First-principles data

Calculations on Pb2TiRuO6 in I4/m (-0.8% uniaxial strain along [001]) with r2SCAN meta-GGA yield an average DOS within approximately ±0.2 eV of the Fermi level of 0.241 states/eV per atom, a spin polarisation of the electronic states near the Fermi level of -100 %, a max. atomic spin moment m_s of 1.104 μB, a ΔE vs. the undeformed cell of 0.552 meV per atom and a uniaxial stress (tension positive) of -1.772 GPa.
With PBE+D3(BJ), we obtain for I-gold(I) bromide a reciprocal of the direction-averaged inverse hole effective mass of 0.429 mₑ.